First-principles data

At the SCAN level, In₄GaSb₃As₂ [R3m, #160] shows a DOS within ~0.2 eV of E_F of 0.034 states/eV per atom. At the HSE06 hybrid DFT level, Ba3SrSi2S8 [C2] (remark: without LO-TO splitting) shows a highest optical phonon frequency at Γ of 539 cm⁻¹. At the r²SCAN+SOC level, the Mo-Ti-Al compound MoTiAl₂ [P4/mmm, #123] shows a computed electronic band gap of 0.00 eV. At the RPA@r²SCAN level, the Mo-Ni compound MoNi₃ [Pmmm, #47] shows a ΔE_f of 0.02 eV per atom. According to r2SCAN meta-GGA, CaCdSn3O8 [Cm] has a density ρ of 5.941 g/cc, an average nearest-neighbor distance of 2.090 Å, a length of lattice vector a of 11.19 Å, a lattice constant b of 6.335 Å, a c lattice constant of 5.343 Å and a cell angle beta (conventional cell) of 110.0 deg. At the rev-vdW-DF2 level, the cesium gallium selenide CsGaSe₂ [C2, #5] (remark: doubtful: it relaxed to a cell whose proportions differ from the given one's by over 8%) shows an atomic volume of 36.4 Å³/atom. According to r2SCAN meta-GGA, TaCo2Ni [P4/mmm] has a density ρ of 12.54 g/cc, an average nearest-neighbor distance of 2.545 Å, a length of lattice vector a of 3.658 Å, a c lattice constant of 3.539 Å and an avg. NN distance at the Ta site (12 neighbors) of 2.559 Å. At the HSE06+BSE level, B₅N₄P [I4̄, #82] shows a refractive index at 589 nm including excitonic effects of 2.376. At the r²SCAN+D3(BJ)-ATM level, YLuSbTe [C2/m, #12] shows a computed electronic band gap of 0.00 eV. According to MACE-MPA-0 (machine-learned potential), the cadmium tin antimonide Cd₄SnSb [P4/mmm, #123] has an atomic volume of 28.6 Å³/atom. According to PET-OMat-S (machine-learned potential), LiCu2VSeS3 [Cm] has a ΔE_f of -0.76 eV per atom. At the rVV10 level, Rb₄SSe [R3̄m, #166] shows a Debye temperature from elastic wave velocities of 145.0 K.